First-principles data

* diamond cubic Si (Fd-3m), Co_Si, ground-state structure at each charge state q: HSEsol lowest eigenvalue of the elastic dipole tensor in charge state 0 (positive for lattice expansion) -5.9 eV, intermediate eigenvalue of the elastic dipole tensor in charge state 0 (positive for lattice expansion) -5.9 eV, maximum eigenvalue of the elastic dipole tensor Pij for q = 0 (positive = expansive) 3.0 eV